formula, symmetry, functional, result
PdPt2F9, C2, r²SCAN, average partial charge on palladium by Bader partitioning 1.14 e; average partial charge on platinum by Bader partitioning 1.94 e; average partial charge on fluorine by Bader partitioning -0.56 e
NaTl2InCl4, P2/m, r²SCAN+rVV10, average Bader volume of Na 10.0 Å³; average Bader volume of Tl 31.7 Å³; average Bader volume of In 28.8 Å³; average Bader volume of Cl 33.2 Å³
Ti4CrIn3, P4/mmm, r²SCAN, magnetization 0.033 T; electron spin polarisation at ε_F 20 %
Sr3Mg8Zn3, Immm, r²SCAN, V/N 26.9 Å3/atom
CaPtAu, Imma, r²SCAN, average Bader volume of Ca 13.5 Å³; average Bader volume of Pt 23.4 Å³; average Bader volume of Au 22.4 Å³
BaIr2, P6/mmm, r²SCAN, NN Ir–Ir separation 2.44 Å; d_NN(Ba–Ir) 3.50 Å
CaGaAlS4, Cmcm, r²SCAN shifted to the HSE06 gap, n(0) 2.14; high-frequency dielectric constant 4.60; real part of the complex refractive index at 589 nm 2.22; static electronic birefringence 0.075; birefringence (λ = 589 nm) 0.080; Abbe number V_d 22
Ni3Pt2, P21/m, r²SCAN, NN Ni–Ni separation 2.42 Å; d_NN(Ni–Pt) 2.53 Å; NN Pt–Pt separation 2.62 Å
mercury(I) perrhenate, P21/c, r²SCAN+rVV10, m_h* (DOS) 6.0 m₀; N_v at room temperature 3.7e+20 cm^-3; energy offset between the first and second valence bands 0.00 eV
Hf3Ag2In3, Immm, r²SCAN, imaginary dielectric function ε_2 (interband only) at 0.5 eV 45; imaginary dielectric function ε_2 (interband only) at 0.75 eV 35; imaginary dielectric function ε_2 (interband only) at 1 eV 32; imaginary dielectric function ε_2 (interband only) at 1.25 eV 26; imaginary dielectric function ε_2 (interband only) at 1.5 eV 24; imaginary dielectric function ε_2 (interband only) at 2 eV 23
Sr2SnBiAs, P21/m, r²SCAN+rVV10, energy offset between the first and second valence bands 0.36 eV
Ba2Pd2Al, Fdd2, r²SCAN, E_f -0.61 eV per atom
MgCdPtO4, Imma, HSE06, computed band-gap energy 2.67 eV
AgGaAl2, P4/mmm, r²SCAN, Al 3p electron count per atom (filled states) 2.2; Al 3p-band center vs. E_F (occupied states) -4.27 eV
NaHSe2, P1, r²SCAN, DOS effective mass m_d* of the conduction band 2.8 m₀; CB effective density of states at room temperature 1.2e+20 cm^-3; E_CB2 − E_CB1 0.03 eV; effective mass of holes 0.68 m₀; m_h* (DOS) 2.5 m₀; N_v at room temperature 9.8e+19 cm^-3
Cs2Na2TiTe4, C222, r²SCAN+rVV10, d_NN(Ti–Te) 2.63 Å; d_NN(Na–Te) 3.00 Å; d_NN(Cs–Te) 3.92 Å